| formula | case | functional | remark | result |
|---|---|---|---|---|
| clean CoSi2(111) surface with Si–Co–Si trilayer termination | Al atom (in CH3Al; bonded to C, and to 3 Si and 3 Co of the surface) of reacted AlHMe2 (split into CH3Al (on Co and Si), H (on Co and Si) and CH3 (on Si)), coverage 0.91 per nm² | r2SCAN+rVV10 | other products may be lower | bond length Al-C 1.95 Å; shortest bond length Al-Si (to the surface) 2.52 Å; longest bond length Al-Si (to the surface) 2.58 Å; shortest bond length Al-Co (to the surface) 2.70 Å; longest bond length Al-Co (to the surface) 2.72 Å; height above the adsorbate-free surface's top heavy atom 1.2 Å |
| unpassivated silicon (100) in the p(2×2) tilted-dimer structure | Al atom (bonded to 2 C and Cl, and to Si of the surface) of intact adsorbed AlMe2Cl, coverage 0.85 per nm² | r2SCAN+rVV10 | partly dissociated, with a bond stretched by over 18%; at best metastable, as a reacted form is lower | bond length Al-C 1.95 Å; bond length Al-Cl 2.51 Å; bond length Al-Si (to the surface) 2.50 Å; height above the adsorbate-free surface's top heavy atom 2.3 Å |
| gaseous methylaluminium (AlMe) | Al atom (bonded to C), isolated molecule | r2SCAN+rVV10 | - | bond length Al-C 1.98 Å |
| α-cristobalite SiO2(101) with 4.9 Q³ silanols/nm² | Al atom (bonded to C, and to O of the surface) of intact adsorbed AlMe, coverage 0.61 per nm² | r2SCAN+rVV10 | - | bond length Al-C 2.00 Å; bond length Al-O (to the surface) 2.23 Å; height above the adsorbate-free surface's top heavy atom 1.0 Å |
| gaseous dichloro(methyl)aluminium (AlMeCl2) | Al atom (bonded to C and 2 Cl), isolated molecule | r2SCAN+rVV10 | - | bond length Al-C 1.92 Å; bond length Al-Cl 2.09 Å |
| AlN(10-10) with 1 ML of NH2 on Al and 1 ML of H on N (1 ML = one per top-layer atom of that element) | Al atom (in C2H6Al; bonded to 2 C, and to 2 N of the surface) of the adsorbed product of the step N-H* + AlMe3 → N-AlMe2* + CH4, coverage 1.08 per nm² | r2SCAN+rVV10 | the product may have lower forms | bond length Al-C 2.00 Å; shortest bond length Al-N (to the surface) 1.94 Å; longest bond length Al-N (to the surface) 1.95 Å; height above the adsorbate-free surface's top heavy atom 0.2 Å |
| Ir(111) surface with a 1/4 ML (2×2) oxygen overlayer in fcc hollow sites | Al atom (bonded to 2 C and Cl, and to O of the surface) of intact adsorbed AlMe2Cl, coverage 0.98 per nm² | r2SCAN+rVV10 | at best metastable, as a reacted form is lower | bond length Al-C 1.95 Å; bond length Al-Cl 2.35 Å; bond length Al-O (to the surface) 1.85 Å; height above the adsorbate-free surface's top heavy atom 1.8 Å |
| Rh(111) (clean surface) | Al atom (in CH3AlCl; bonded to C and Cl, and to 3 Rh of the surface) of reacted AlMe2Cl (split into CH3AlCl (on Rh) and CH3 (on Rh)), coverage 1.01 per nm² | r2SCAN+rVV10 | other products may be lower | bond length Al-C 1.95 Å; bond length Al-Cl 2.27 Å; shortest bond length Al-Rh (to the surface) 2.41 Å; longest bond length Al-Rh (to the surface) 2.86 Å; height above the adsorbate-free surface's top heavy atom 2.1 Å |
| (0001)-oriented α-Al2O3 with its surface hydroxylated to 15.3 bridging OH per nm² | Al atom (in C2H5Al; bonded to C, and to 3 O of the surface) of the adsorbed product of the step O-H* + O-AlEt2* → (O)2AlEt* + C2H6 (earlier: AlEt3 monomer binds at O-H and loses Et as C2H6), coverage 0.73 per nm² | r2SCAN+rVV10 | the product may have lower forms | bond length Al-C 1.95 Å; shortest bond length Al-O (to the surface) 1.75 Å; longest bond length Al-O (to the surface) 1.87 Å; height above the adsorbate-free surface's top heavy atom 1.1 Å |
| clean (010)-oriented NiSi surface (Pnma convention, b shorter than a and c) | Al atom (in CH3AlCl; bonded to C and Cl, and to Ni and Si of the surface) of reacted AlMe2Cl (split into CH3AlCl (on Ni and Si) and CH3 (on Si)), coverage 0.89 per nm² | r2SCAN+rVV10 | the thin slab distorts; the surface is metastable, as it has a lower form; other products may be lower | bond length Al-C 1.94 Å; bond length Al-Cl 2.21 Å; bond length Al-Ni (to the surface) 2.39 Å; bond length Al-Si (to the surface) 2.47 Å; height above the adsorbate-free surface's top heavy atom 2.0 Å |